Calculated properties

crystal, symmetry, case, method, remark, d_NN(Na–Ga) at q = +4 [Å], magnitude of the Na displacement from its lattice site for defect charge +4 [Å], d_NN(Na–P) at q = 0 [Å], magnitude of the Na displacement from its lattice site for defect charge 0 [Å], d_NN(Na–P) at q = -1 [Å], magnitude of the Na displacement from its lattice site for defect charge -1 [Å]
ordered Ga0.75Al0.25P, "P-43m, cubic", "sodium on the aluminum site, an ordered alloy", DD-RSH-CAM, this charge state isn't settled, 2.52, 2.44, 2.61, 0.34, 2.56, 0.24